intermetallic FeCo₆Pd (space group P3m1) by EAM (force field) → lowest zone-center optical phonon frequency (negative if imaginary) 46.37 cm⁻¹
intermetallic Ta₄Nb₅ (space group I4/mmm), (100) slab, 19.7 Å thick layer by r²SCAN → computed energy gap 0.00 eV